First-principles data

Compound & Space group & Method & Formation energy per atom [eV per atom] \\
\hline
BeTa & Cmcm & DFT-r2SCAN & -0.21 \\
TlSe-type InGaTe2 & I4/mcm & optB86b-vdW & -0.29 \\